First-principles data

Bi₃RuMn₂O₉ (space group C2/m) by BEEF-vdW (remark: doubtful: it includes the strain energy of another functional's geometry) => formation energy from the elements -1.2 eV atom⁻¹
ZrAgZn (space group P6̄2m) by PET-MAD-S 1.6 (machine-learned potential) => formation energy from the elements -0.1 eV atom⁻¹
MoFeIrPb (space group R3m) by r2SCAN meta-GGA (remark: doubtful) => formation energy from the elements 0.5 eV atom⁻¹
NaNi2In2 (space group C2/m) by PET-OMat-S (machine-learned potential) => formation energy from the elements 0.0 eV atom⁻¹
Hf2InC MAX phase (space group P63/mmc) by PET-OMat-S (machine-learned potential) => formation energy from the elements -0.7 eV atom⁻¹
SrPbSi (space group Pnma) by r2SCAN meta-GGA => formation energy from the elements -0.3 eV atom⁻¹
Mo2Fe3Co (space group P63/mmc) by DFT (PBEsol) => formation energy from the elements -0.1 eV atom⁻¹
TiMo₂TaSi₄ (space group Pmm2) by AM05 (remark: doubtful: it includes the strain energy of another functional's geometry) => formation energy from the elements -0.4 eV atom⁻¹